DFT results

Within HSE, Fr2TiF6 in P63mc is found to have a formation energy of -3.4 eV/atom. CoInCm$_{2}$O$_{6}$ in P2$_{1}$/c was studied in r²SCAN, where its formation energy equals -2.5 eV/atom. IrSi$_{3}$BP$_{4}$ in P1 was studied in GGA-PBE, where its formation energy equals -0.3 eV/atom. Within r²SCAN+rVV10, KFe(CN)$_{3}$ in Fm$\bar{3}$m is found to have a formation energy of -0.2 eV/atom. KTcO2F in I41/amd was studied in r²SCAN+rVV10, where its formation energy equals -2.0 eV/atom. PrAg5Zn in I-4m2, #119 was studied in r²SCAN, where its formation energy equals -0.2 eV/atom. SrCaAg intermetallic in Cmcm was studied in r²SCAN, where its formation energy equals -0.2 eV/atom. Within r²SCAN, zirconium osmium arsenide (Zr$_{6}$OsAs$_{2}$) in P$\bar{6}$2m is found to have a formation energy of -0.8 eV/atom. Within GGA-PBE, Eu$_{2}$O$_{2}$(SO$_{4}$) (europium oxysulfate) in C2/c is found to have a formation energy of -2.3 eV/atom. Within r²SCAN, strontium rhodium boride (SrRh$_{2}$B$_{2}$) in I4/mmm is found to have a formation energy of -0.6 eV/atom. calcium ruthenium oxide (CaRu$_{2}$O$_{6}$) in Pmn2$_{1}$ was studied in r²SCAN, where its formation energy equals -1.5 eV/atom. Within r²SCAN, Hf$_{5}$Ni$_{12}$ intermetallic in I$\bar{4}$m2 is found to have a formation energy of -0.4 eV/atom. cubic perovskite strontium hafnate was studied in GGA-PBE, where its formation energy equals -3.3 eV/atom. Experimentally, SrHfO3 (Pnma) has a formation enthalpy of -426.26 kcal/mol (298 K). silver yttrium telluride (AgYTe$_{2}$) in P$\bar{4}$2$_{1}$m was studied in GGA-PBE, where its formation energy equals -0.9 eV/atom. BaAl4S7 in Cm was studied in r²SCANh, where its formation energy equals -1.6 eV/atom. Within GGA-PBE, TaPd intermetallic in P4/nmm is found to have a formation energy of -0.4 eV/atom.